Computed values

Compound; Symmetry; Case; Method; Remark; γ_surf [J/m2]
HfTi₂V₂N₅; I4/mmm, tetragonal; (110) surface plane, 4.2 Å slab; DFT (LDA); doubtful: it includes the strain energy of another functional's geometry; 1.78
Ta₂VSi₂; P4/mbm, tetragonal; (100) surface plane, 9.7 Å slab; N12; -; 3.14
Sc₂TiO₅; Cmcm, orthorhombic; (010) surface plane, 10.2 Å slab; SevenNet-0 (machine-learned potential); -; 0.97
Ni₂AuCu₈; C2/m, monoclinic; (001) surface plane, 11.0 Å slab; EAM (force field); -; 1.85